Crystal & System & Method & Remark & Result \\
\hline
clean W(110) & bis(cyclopentadienyl)dimethylhafnium adsorbed on a full inhibitor layer of butanethiol (bound by BuSH → C4H9S* + ½ H2; 6.1 per nm²), less one molecule per cell,, 1.48 nm² cell & transition-state theory on optB88-vdW//r²SCAN+rVV10 & not checked against measurements; the reference layer relaxed to a lower form; with estimated vibrations & log10 of the rate constant of molecular desorption in s⁻¹ (150 °C) 9.9; log10 of the rate constant of molecular desorption in s⁻¹ (250 °C) 11.4; log10 of the rate constant of molecular desorption in s⁻¹ (350 °C) 12.4 \\
clean Cu(111) & reaction [C4H9S]* + Ru(C6H6)(chd) → [C4H9S]Ru(C6H6)* + chd (Ru(C6H6)(chd) = (benzene)(1,3-cyclohexadiene)ruthenium) at a full inhibitor layer of butanethiol (bound by BuSH → C4H9S* + ½ H2; 6.1 per nm²), less one molecule per cell,, 1.48 nm² cell, gas at 10 Pa & transition-state theory on optB88-vdW//r²SCAN+rVV10 & not checked against measurements; from a constrained structure, not a true saddle; its electronic state is in doubt; the final products' energy is unknown; with estimated vibrations & log10 of the net rate per site in s⁻¹, ignoring competing reactions (150 °C) -41.2; log10 of the net rate per site in s⁻¹, ignoring competing reactions (250 °C) -33.5; log10 of the net rate per site in s⁻¹, ignoring competing reactions (350 °C) -28.2 \\
distorted cubic TaN(100), bare & reaction pyridine → C5H4N* + H* (by C-H scission, on the surface's metal atoms), 1.54 nm² cell, gas at 10 Pa & transition-state theory on rev-vdW-DF2//r²SCAN+rVV10 & this method missed its lab check on sticking probabilities; a structure isn't fully relaxed; assumes that the H is carried off; its electronic state is in doubt; the ideal slab's distortion is peculiar to this cell & log10 of the net rate per site in s⁻¹, ignoring competing reactions (150 °C) -0.1; log10 of the net rate per site in s⁻¹, ignoring competing reactions (250 °C) 2.6; log10 of the net rate per site in s⁻¹, ignoring competing reactions (350 °C) 4.1; log10 of the net rate per site in s⁻¹, ignoring competing reactions (450 °C) 4.3 \\
bare Ru(0001) & bis(cyclopentadienyl)cobalt adsorbed on a full inhibitor layer of (dimethylamino)trimethylsilane (bound by SiMe3(NMe2) → SiC5H14N* + ½ H2; 1.9 per nm²), 1.57 nm² cell & optB88-vdW//r²SCAN+rVV10 & not checked against measurements & molecular adsorption energy (negative if bound) -0.75 eV \\
TiN(100) (clean surface) & reaction [C4H9S]* + RuCpEt(CO)2 → [C4H9S]Ru(C5H5)Et(CO)* + CO (RuCpEt(CO)2 = dicarbonyl(cyclopentadienyl)(ethyl)ruthenium) at a full inhibitor layer of butanethiol (bound by BuSH → C4H9S* + ½ H2; 5.6 per nm²), 1.78 nm² cell, gas at 10 Pa & transition-state theory on r²SCAN+rVV10 & not checked against measurements; from a constrained structure, not a true saddle; its electronic state is in doubt; the final products' energy is unknown; the reference layer relaxed to a lower form; with estimated vibrations & log10 of the net rate per site in s⁻¹, ignoring competing reactions (150 °C) -60.5; log10 of the net rate per site in s⁻¹, ignoring competing reactions (250 °C) -49.3; log10 of the net rate per site in s⁻¹, ignoring competing reactions (350 °C) -41.7 \\
Mo(110) with a (2×1) array of threefold-coordinated O adatoms at a coverage of 0.5 ML & reaction [C4H9S]* + Ru(tmm)(CO)3 → [C4H9S]Ru(tmm)(CO)2* + CO (Ru(tmm)(CO)3 = tricarbonyl(trimethylenemethane)ruthenium) at a full inhibitor layer of butanethiol (bound by BuSH → C4H9S* + ½ H2; 5.0 per nm²), less one molecule per cell,, 1.82 nm² cell, gas at 10 Pa & transition-state theory on r²SCAN+rVV10 & not checked against measurements; a higher saddle may lie on the way; an unconfirmed saddle; the reference layer relaxed to a lower form; with estimated vibrations & log10 of the net rate per site in s⁻¹, ignoring competing reactions (150 °C) -22.7; log10 of the net rate per site in s⁻¹, ignoring competing reactions (250 °C) -18.6; log10 of the net rate per site in s⁻¹, ignoring competing reactions (350 °C) -15.8 \\
aminated m-HfO2(001) slab carrying bridge-bonded NH2 (3.8 nm⁻²) and bridge-bonded OH (3.8 nm⁻²) & reaction HfCl4 → HfCl3* + Cl*, 1.06 nm² cell & optB88-vdW//r²SCAN+rVV10 & not checked against measurements; the slab has a lower form & reaction energy (from the separated reactants to the adsorbed products) -1.59 eV \\
methylated amorphous SiO2 as a model for SiOCH, with 2.8 Si–CH3 nm⁻² and 1.4 OH nm⁻² & bis(N,N'-diisopropylacetamidinato)cobalt adsorbed on a full inhibitor layer of (dimethylamino)trimethylsilane (bound by SiMe3(NMe2) + H* → SiC3H9* + C2H7N; 0.7 per nm²), 1.45 nm² cell, gas at 10 Pa & transition-state theory on optB88-vdW//r²SCAN+rVV10 & not checked against measurements; one patch of a glass that a learned potential made; the slab may have a lower form; with estimated vibrations & log10 of the equilibrium fractional coverage by the intact molecule, ignoring reactions (250 °C) -5.2 \\
H-terminated Si(110) (one H per top-layer Si atom) & reaction Si-H* + Si3H8 → Si-SiH3* + SiH3(SiH3), 1.25 nm² cell & ωB97M-V//r²SCAN+rVV10 with a CCSD(T) cluster correction & not checked against measurements & reaction energy (from the separated reactants to the adsorbed products) -0.43 eV; reaction energy (from the separated reactants to the separated products) -0.20 eV; desorption energy of the gaseous product 0.24 eV \\
a-MoO3 surface (4.1 OH nm⁻²) representing the native oxide of molybdenum & reaction MoCl5 → MoCl4* + Cl* at a full inhibitor layer of acetic acid (bound by AcOH + OH* → C2H3O2* + H2O; 4.1 per nm²), 1.46 nm² cell, gas at 10 Pa & transition-state theory on optB88-vdW//r²SCAN+rVV10 & not checked against measurements; a product has no bond to the surface, and might desorb; a structure isn't fully relaxed; from a constrained structure, not a true saddle; may be too low, as electrons probably enter the slab's coarsely sampled conduction band; one patch of a glass that a learned potential made; the reference layer relaxed to a lower form; the top may be a constrained point on the way into the layer; with estimated vibrations & log10 of the reverse rate constant in s⁻¹ (400 °C) 6.2 \\
OH-terminated a-WO3 (4.1 OH/nm²) as a model for tungsten native oxide & reaction Mo(PhEt)2 → Mo(PhEt)* + PhEt (Mo(PhEt)2 = bis(ethylbenzene)molybdenum), 1.46 nm² cell & rev-vdW-DF2//r²SCAN+rVV10 & not checked against measurements; one patch of a glass that a learned potential made & reaction energy (from the separated reactants to the separated products) -0.26 eV \\
β-Si3N4(0001) surface terminated with 6.0 Si-H and 6.0 NH groups per nm² & reaction N-H* + Ru(tmm)(CO)3 → N-Ru(CO)3(tmm·H)* (Ru(tmm)(CO)3 = tricarbonyl(trimethylenemethane)ruthenium), 1.50 nm² cell & HSE06-D3(BJ)//r²SCAN+rVV10 & r2SCAN+rVV10 missed its lab check on barriers & activation barrier (from the adsorbed state) 2.83 eV; transition-state energy (relative to the separated reactants) 2.20 eV \\
clean Pt(111) & reaction [C4H10O3P]* + Ru(tmm)(CO)3 → [C4H10O3P]Ru(tmm)(CO)2* + CO (Ru(tmm)(CO)3 = tricarbonyl(trimethylenemethane)ruthenium) at a full inhibitor layer of butylphosphonic acid (bound by BuPO3H2 → PC4H10O3* + ½ H2; 4.8 per nm²), less one molecule per cell,, 1.67 nm² cell, gas at 10 Pa & transition-state theory on optB88-vdW//r²SCAN+rVV10 & not checked against measurements; from a constrained structure, not a true saddle; the reference layer relaxed to a lower form; with estimated vibrations & log10 of the rate constant of the reaction from the adsorbed state in s⁻¹ (250 °C) -5.6 \\
Si0.5Ge0.5(100), with OH on each dimer's Si and H on its Ge, on alternate sides of the row & reaction O-H* + MoCl5 → O-MoCl4* + HCl at a full inhibitor layer of (dimethylamino)trimethylsilane (bound by SiMe3(NMe2) + H* → SiC3H9* + C2H7N; 3.3 per nm²), less one molecule per cell,, 1.22 nm² cell, gas at 10 Pa & transition-state theory on HSE06-D3(BJ)//r²SCAN+rVV10 & not checked against measurements; an electron may have moved between the precursor and the surface; its electronic state is in doubt; one random arrangement of the alloy; with estimated vibrations & log10 of the net rate per site in s⁻¹, ignoring competing reactions (250 °C) 1.3; log10 of the net rate per site in s⁻¹, ignoring competing reactions (400 °C) 0.8; log10 of the net rate per site in s⁻¹, ignoring competing reactions (550 °C) 0.5 \\
model native oxide of copper, Cu2O(100) with 5.6 bridging OH per nm², holding the surface product of O-H* + MoF6 → O-MoF5* + HF & reaction MoF5* + H2 → MoHF4* + HF, 1.43 nm² cell, gas at 10 Pa & transition-state theory on rev-vdW-DF2//r²SCAN+rVV10 & not checked against measurements; a lower path may exist; a spin crossing wasn't calculated; the precursor's own reaction is doubtful; the saddle covers only part of the step & Arrhenius activation energy of the reaction from the adsorbed state (250 °C) 1.28 eV; log10 of the rate constant of the reaction from the adsorbed state in s⁻¹ (250 °C) -1.5; log10 of the reverse rate constant in s⁻¹ (250 °C) 11.2; log10 of the reaction probability per collision (250 °C) -16.9 \\
clean CoSi2(111) terminated by a Si-Co-Si trilayer & reaction HfCl4 → HfCl3* + Cl* at a full inhibitor layer of butanethiol (bound by BuSH → C4H9S* + H*; 3.6 per nm²), 1.10 nm² cell & rev-vdW-DF2//r²SCAN+rVV10 & not checked against measurements; an unconfirmed saddle & transition-state energy (relative to the separated reactants) 0.15 eV; activation barrier (from the adsorbed state) 0.52 eV; shift of the transition-state energy by the inhibitor (inhibited less uninhibited surface, each at its best site) 0.95 eV \\
amorphous Al2O3 with 7.2 OH per nm² & reaction [C6H6N]* + WOCl4 → Cl* + [C6H6N]WOCl3 at a full inhibitor layer of aniline (bound by aniline + OH* → C6H6N* + H2O; 4.5 per nm²), less one molecule per cell,, 1.11 nm² cell & r²SCAN+rVV10 & not checked against measurements; from a constrained structure, not a true saddle; one patch of a glass that a learned potential made; the slab has a lower form & transition-state energy (relative to the separated reactants) 0.24 eV; activation barrier (from the adsorbed state) 0.99 eV \\